DFT results

formula, symmetry, case, functional, remark, calculated E_gap [eV], observed
PbTi₂CN₂, "P3m1, no. 156", constrained to the Ti₂NiCN₂ lattice, PBEsol, -, 0.0, -
spiroffite-type Co₂Te₃O₈, -, -, PBEsol, doubtful: the gap is so narrow that the bands may be crossed or inverted, 0.1, -
KInH2O2, Pm, -, PBEsol, doubtful: the gap is so narrow that the bands may be crossed or inverted, 0.0, -
NaCl-type CuCl, -, -, GW (G0W0 from PBE), -, 1.0, CuCl (γ): band gap = 3.4 eV (direct)